compound  space group  system  theory  remark  result
V_O + 2F near the interface of a-Al₂O₃ on bixbyite In₂O₃(001)  -  2.4 Å into the bixbyite In2O3 from interface 1  DFT-r2SCAN  one site in one model; not checked against measurements  defect passivation energy for atom exchange with F₂ molecules at a mid-gap Fermi level in bixbyite-type In₂O₃ (negative when exothermic) -5.80 eV; passivation reaction energy (negative if exothermic) from 2 HF, releasing H2 (Fermi level at mid-gap of bixbyite In2O3) -0.17 eV
Ta substituting for Al at the Σ5 (310)[001] symmetric tilt grain boundary in CsCl-type NiAl  -  1.29 solute atoms per nm²  RPBE  not checked against measurements  ΔE_seg, most stable site, referenced to the like site in bulk NiAl (negative for binding) -0.40 eV
amorphous In-Ga-Zn oxide (In:Ga:Zn = 5:1:6)  -  Zn atom (bonded to 4 O; 3.74 Å from the defect) at an O vacancy (charge 0; the missing O was bonded to 1 In, 1 Ga and 1 Zn; nearest metals Ga at 1.5 Å, Zn at 1.7 Å, In at 2.4 Å, Zn at 3.2 Å and In at 3.7 Å)  DFT-r2SCAN  such values missed their lab check; a learned potential made the glass  QCC C_Q for Zn-67 16.8 MHz; electric field gradient asymmetry parameter 0.37
non-polar orthorhombic (Pbcn) HfO2 with La on 6.25% of the cation sites and F on 3.12% of the anion sites  -  stress-free, one quasi-random Hf30La2O62F2 cell  HSE06 on r2SCAN+rVV10 geometries  not checked against measurements  offset of the highest occupied level from that of the polar Pca2_1 phase, aligned at the anions -0.30 eV; CBM relative to the polar Pca21 phase's CBM, anion-aligned 0.16 eV
fcc copper (111) junction containing 7.5 nitrogen atoms per square nanometre at the interface  -  listed from the bottom up, close-packed rows parallel, the two leads twinned  r2SCAN + Landauer transport  this method missed its lab check on sharp joins of pure metals; an idealized interface; a lower structure may exist  area-specific resistance 1.45 fΩ m²; mean electron reflection probability 61.8 %; areal Landauer conductance 0.4261 ×10¹⁵ S/m²
clean monoclinic HfO₂(001)  -  ordered monolayer of the phosphonic acid C12H27O3P (R-PO(OH)2 → RPO3H* + H*, R = dodecyl, H* on a surface anion)  BEEF-vdW on rev-vdW-DF2 geometries  not checked against measurements; a small difference, which magnifies errors; at one density or more, includes a rearrangement of the surface; at one density or more, protons moved, so the layer isn't quite the equation's product  incremental reaction energy per added molecule (2.53 → 3.79 nm⁻², negative if exothermic) -2.8 eV
gas-phase dissociative electron attachment e⁻ + SiH(NEt2) → Si(NEt2)⁻ + H  -  -  r2SCAN-D4//ωB97X-D3(BJ)  not checked against measurements; a ground state's spin is unsure  0 K thermochemical threshold energy 2.77 eV
α-AlF₃ (112̄0)  -  reaction Al* + 3 F* + CO(g) → Al vacancy + AlF3(CO)(g) at a top Al atom (originally bonded to 5 F), 1.39 nm² cell  ωB97M-V//r2SCAN+rVV10  not checked against measurements  overall reaction energy per atom removed 3.44 eV
decomposition of surface-bound HCOOH to surface-bound COOH and H on Ru(0001) with 9.8 coadsorbed CO per nm²  -  1.02 nm² cell  r2SCAN+rVV10//rev-vdW-DF2  the same calculation in rev-vdW-DF2 missed its lab check on clean surfaces' barriers; any barrier to entering the layer is left out  E_TS relative to the gas-phase reactant -0.40 eV
diamond-cubic Ge  Fd-3m  He migration by the interstitial mechanism, path: the lowest for long-range travel, charge 0  DFT-HSE06  -  barrier height for migration 0.60 eV
S at the Σ11 (332)[11̄0] STGB in bcc Mo  -  one solute atom per 0.93 nm²  DFT-r2SCAN  this method missed its lab check  min E_seg vs. substitutional solute in bulk Mo (E_seg < 0: segregation favored) -2.26 eV
the gas-phase dissociative electron attachment e⁻ + SbH2(NMe2) → SbH(NMe2)⁻ + H  -  -  r2SCAN-D4//ωB97X-D3(BJ)  not checked against measurements  0 K thermochemical threshold energy 1.49 eV
amorphous AlOF  -  reaction AlCl* + F* + SiCl4(g) → AlCl2* + SiFCl3(g) at a top Al atom (originally bonded to 4 F and 2 O), in a rebuilt form of the surface, 1.39 nm² cell  ωB97M-V//r2SCAN+rVV10  not checked against measurements; a state may be metastable; one site of one small amorphous model  reaction energy of the ligand's uptake -0.12 eV
O₂ on the bare rhodium (111) surface  -  coverage 1.01 per nm², intact  r2SCAN+rVV10  -  q_ads (Bader, net) -0.78 e; change in work function on adsorption (ΔΦ) 0.28 eV; adsorbate spin magnetic moment from Hirshfeld partitioning (absolute value) 0.00 Bohr magnetons
reaction SiCl₃(NH₂)(g) + e⁻ → SiCl₂(NH₂)(g) + Cl⁻(g)  -  -  PBE0-D3(BJ)//ωB97X-D3(BJ)  not checked against measurements  0 K thermochemical threshold energy 1.12 eV
all-bcc Mo(110)/W(110)/Mo(110) junction with 7 atomic layers of W  -  listed from the bottom up, strained by up to 0.4%, close-packed rows parallel  DFT-r2SCAN  an idealized interface  Q_Bader/A of the lower Mo 0.7 e/nm²; tungsten net Bader charge per unit area -1.4 e/nm²; top Mo net Bader charge per unit interface area 0.7 e/nm²
unsupported (101) nanosheet comprising 5 cationic layers of t-Hf₀.₅Zr₀.₅O₂ (P42/nmc)  -  indexed on a 3.6 × 3.6 × 5.2 Å cell, Hf and Zr in alternate planes, with 3 HCl taken up on each face per 45 Å² cell  LDA on r2SCAN+rVV10 geometries  not checked against measurements  energy of the parent bulk crystal relative to the bulk monoclinic (P21/c) phase 84.7 meV per cation
low-density non-crystalline InGaZnO₄ (mass density 5.53 g/cm³)  -  Ga atom (bonded to 4 O at 1.83 to 1.86 Å), defect-free, quenched sample 1  r2SCAN with semicore states  such values missed their lab check; a learned potential made the glass  ⁷¹Ga NMR quadrupolar coupling parameter C_Q 13.9 MHz
the gas-phase dissociative ionization e⁻ + NSi2H6 → SiH3NSiH2⁺ + H + 2 e⁻  -  parent molecule: disilylaminyl radical  CCSD(T)//ωB97X-D3(BJ)  not checked against measurements  0 K thermochemical threshold energy 10.60 eV
amorphous indium gallium zinc oxide with an atomic ratio of In:Ga:Zn = 4:2:3  -  In atom (bonded to 6 O at 2.10 to 2.39 Å), defect-free, quenched sample 4  DFT-r2SCAN  such values missed their lab check, which had only other elements; a learned potential made the glass  ¹¹⁵In NMR quadrupolar coupling parameter C_Q -150 MHz; electric field gradient asymmetry parameter 0.21
Ta₂N  P3̄1m  Ag dopant on a N site, the lowest of the inequivalent sites  DFT-r2SCAN  not checked against measurements  dissolution energy of Ag with bulk Ag and N₂ as reference states 9.63 eV
SiO₂ on 4H-SiC(0001) and (000-1) (model 2)  -  Si atom (bonded to 4 C at 1.78 to 1.94 Å; 1.8 Å from the defect's centre; 1.3 Å into the 4H-SiC from the interface at the C face (000-1) of 4H-SiC) at a C dangling bond (backed by three Si) (charge -1; 0.8 Å into the 4H-SiC from the interface at the C face (000-1) of 4H-SiC) in a stack  r2SCAN ΔSCF on HSE06 geometries  atoms' shifts narrowly missed their lab check; one small model of the interface; the frozen core made Si's shifts 12% too large in test molecules  Si 2p binding energy shift with respect to the same atom without the defect -1.00 eV
gas-phase dissociation SiMe → Si + CH3  -  -  PBE0-D3(BJ)//ωB97X-D3(BJ)  not checked against measurements  bond dissociation energy at 0 K 2.97 eV
Σ27 (552)[1-10] symmetric tilt grain boundary in CsCl-type RuAl  -  -  DFT-r2SCAN  -  radius of the largest sphere that contains no nucleus 2.10 Å